Q: What does ωB97M-V/SMD//B3LYP-D4 with no outer waters give for [MoOF$_{4}$(H$_{2}$O)] in aqueous solution (distorted octahedral, singlet)?
A: The partial charge on Mo from IAO population analysis is 2.18 e, the ⟨q$_{IAO}$⟩ of the F ligands is -0.48 e, the IAO-derived charge of the aquo ligand is 0.13 e, the IAO charge on the oxo ligand is -0.39 e and the most positive H atomic charge (IAO) is 0.442 e.

Task: estimate the ωB97M-V/SMD//B3LYP-D4 with no outer waters result for [MoOF$_{3}$(OH)$_{2}$]2- (solvent: water) (octahedral, doublet).
Answer: partial charge on Mo from IAO population analysis 1.88 e, ⟨q$_{IAO}$⟩ of the F ligands -0.70 e, IAO charge on the oxo ligand -0.69 e, average net charge per OH⁻ ligand from IAO population analysis -0.54 e, most positive H atomic charge (IAO) 0.382 e and Mo spin population 0.96

Q: What does ωB97M-V/SMD//B3LYP-D4 with no outer waters give for [MoCl$_{3}$(OH)$_{2}$(H$_{2}$O)]⁻ in aqueous solution (octahedral, triplet)?
A: The partial charge on Mo from IAO population analysis is 1.44 e, the ⟨q$_{IAO}$⟩ of the Cl ligands is -0.59 e, the average net charge per OH⁻ ligand from IAO population analysis is -0.40 e, the IAO-derived charge of the aquo ligand is 0.14 e, the most positive H atomic charge (IAO) is 0.434 e and the Mo spin population is 1.88.

Task: estimate the ωB97M-V/SMD//B3LYP-D4 with no outer waters result for [MoF$_{3}$(OH)(H$_{2}$O)$_{2}$] in aqueous solution (distorted octahedral, triplet).
Answer: partial charge on Mo from IAO population analysis 1.83 e, ⟨q$_{IAO}$⟩ of the F ligands -0.60 e, IAO charge per coordinated H2O (avg.) 0.17 e, hydroxo ligand charge q(OH) from IAO population analysis -0.36 e, most positive H atomic charge (IAO) 0.446 e and Mo spin population 1.82

Task: estimate the ωB97M-V/SMD//B3LYP-D4 with no outer waters result for [MoO$_{2}$(C$_{6}$H$_{5}$O$_{2}$)(OH)(H$_{2}$O)] in aqueous solution (distorted octahedral, singlet, ligand bound by 1 phenolic O and 1 phenolic OH, protonated at coordinated phenolic O; ligand, in any protonation state: catecholate).
Answer: partial charge on Mo from IAO population analysis 1.87 e, intrinsic atomic orbital charge on the catecholate ligand -0.37 e, avg. O(oxo) IAO charge -0.61 e, hydroxo ligand charge q(OH) from IAO population analysis -0.40 e, IAO-derived charge of the aquo ligand 0.12 e and most positive H atomic charge (IAO) 0.445 e

Q: What does ωB97M-V/SMD//B3LYP-D4 with no outer waters give for [MoF$_{3}$(OH)(H$_{2}$O)$_{2}$]⁻ in aqueous solution (octahedral, quartet)?
A: The partial charge on Mo from IAO population analysis is 1.50 e, the ⟨q$_{IAO}$⟩ of the F ligands is -0.72 e, the IAO charge per coordinated H2O (avg.) is 0.15 e, the hydroxo ligand charge q(OH) from IAO population analysis is -0.64 e, the most positive H atomic charge (IAO) is 0.435 e and the Mo spin population is 2.77.

Q: What does ωB97M-V/SMD//B3LYP-D4 with no outer waters give for aqueous [MoOF(OH)3]⁻ (distorted square pyramidal, doublet)?
A: The partial charge on Mo from IAO population analysis is 1.85 e, the IAO partial charge on coordinated F is -0.64 e, the average net charge per OH⁻ ligand from IAO population analysis is -0.51 e, the IAO charge on the oxo ligand is -0.67 e, the most positive H atomic charge (IAO) is 0.389 e and the Mo spin population is 0.97.

Task: estimate the ωB97M-V/SMD//B3LYP-D4 with no outer waters result for [MoO$_{2}$(C$_{4}$H$_{3}$O$_{5}$)(OH)]2- (solvent: water) (distorted octahedral, singlet, ligand bound by 1 alcohol O and 2 carboxyl O; ligand, in any protonation state: L-malate).
Answer: partial charge on Mo from IAO population analysis 1.85 e, intrinsic atomic orbital charge on the L-malate ligand -2.05 e, avg. O(oxo) IAO charge -0.68 e, hydroxo ligand charge q(OH) from IAO population analysis -0.44 e and most positive H atomic charge (IAO) 0.398 e

Q: What does ωB97M-V/SMD//B3LYP-D4 with no outer waters give for aqueous [MoCl5(H2O)]⁻ (octahedral, triplet)?
A: The partial charge on Mo from IAO population analysis is 1.25 e, the ⟨q$_{IAO}$⟩ of the Cl ligands is -0.48 e, the IAO-derived charge of the aquo ligand is 0.18 e, the most positive H atomic charge (IAO) is 0.440 e and the Mo spin population is 1.84.

Q: What does ωB97M-V/SMD//B3LYP-D4 with no outer waters give for [Mo(OH)$_{5}$(H$_{2}$O)]⁻ in aqueous solution (distorted octahedral, triplet)?
A: The partial charge on Mo from IAO population analysis is 1.68 e, the average net charge per OH⁻ ligand from IAO population analysis is -0.56 e, the IAO-derived charge of the aquo ligand is 0.12 e, the most positive H atomic charge (IAO) is 0.427 e and the Mo spin population is 1.85.

Q: What does ωB97M-V/SMD//B3LYP-D4 with no outer waters give for aqueous [MoO2(C2H3O2)(C2H4O2)(OH)(H2O)] (distorted octahedral, singlet, ligand bound by 2 carboxyl O, protonated at carboxyl O; ligand, in any protonation state: acetate)?
A: The partial charge on Mo from IAO population analysis is 1.88 e, the sum of IAO partial charges over the atoms of the C$_{2}$H$_{4}$O$_{2}$ ligand is 0.04 e, the sum of IAO partial charges over the atoms of the C$_{2}$H$_{3}$O$_{2}$ ligand is -0.57 e, the hydroxo ligand charge q(OH) from IAO population analysis is -0.37 e, the avg. O(oxo) IAO charge is -0.56 e and the IAO-derived charge of the aquo ligand is 0.14 e.

Task: estimate the ωB97M-V/SMD//B3LYP-D4 with no outer waters result for [MoO(NH$_{2}$OH)(OH)$_{3}$] in aqueous solution (distorted square pyramidal, doublet, ligand bound by 1 O on N, protonated at amine N; ligand, in any protonation state: hydroxylamine).
Answer: partial charge on Mo from IAO population analysis 1.81 e, sum of IAO partial charges over the atoms of the NH$_{2}$OH ligand 0.30 e, average net charge per OH⁻ ligand from IAO population analysis -0.49 e, IAO charge on the oxo ligand -0.66 e, most positive H atomic charge (IAO) 0.402 e and Mo spin population 0.98

Task: estimate the ωB97M-V/SMD//B3LYP-D4 with no outer waters result for [Mo(NH$_{3}$)(OH)(H$_{2}$O)$_{4}$]²⁺(aq) (octahedral, quartet).
Answer: partial charge on Mo from IAO population analysis 1.50 e, intrinsic atomic orbital charge on the ammonia ligand 0.28 e, hydroxo ligand charge q(OH) from IAO population analysis -0.55 e, IAO charge per coordinated H2O (avg.) 0.19 e, most positive H atomic charge (IAO) 0.447 e and Mo spin population 2.86

Task: estimate the ωB97M-V/SMD//B3LYP-D4 with no outer waters result for [MoF$_{6}$]3− in water (octahedral, quartet).
Answer: partial charge on Mo from IAO population analysis 1.55 e, ⟨q$_{IAO}$⟩ of the F ligands -0.76 e and Mo spin population 2.75

Q: What does ωB97M-V/SMD//B3LYP-D4 with no outer waters give for [MoCl(OH)$_{4}$(H$_{2}$O)]⁻ in aqueous solution (distorted octahedral, triplet)?
A: The partial charge on Mo from IAO population analysis is 1.60 e, the IAO partial charge on coordinated Cl is -0.67 e, the average net charge per OH⁻ ligand from IAO population analysis is -0.51 e, the IAO-derived charge of the aquo ligand is 0.12 e, the most positive H atomic charge (IAO) is 0.427 e and the Mo spin population is 1.86.

Task: estimate the ωB97M-V/SMD//B3LYP-D4 with no outer waters result for [MoF$_{6}$]⁻ in aqueous solution (octahedral, doublet).
Answer: partial charge on Mo from IAO population analysis 2.17 e, ⟨q$_{IAO}$⟩ of the F ligands -0.53 e and Mo spin population 0.84

Q: What does ωB97M-V/SMD//B3LYP-D4 with no outer waters give for [MoF$_{2}$(OH)$_{2}$(H$_{2}$O)$_{2}$]⁻ in aqueous solution (octahedral, quartet)?
A: The partial charge on Mo from IAO population analysis is 1.47 e, the ⟨q$_{IAO}$⟩ of the F ligands is -0.73 e, the IAO charge per coordinated H2O (avg.) is 0.15 e, the average net charge per OH⁻ ligand from IAO population analysis is -0.65 e, the most positive H atomic charge (IAO) is 0.435 e and the Mo spin population is 2.78.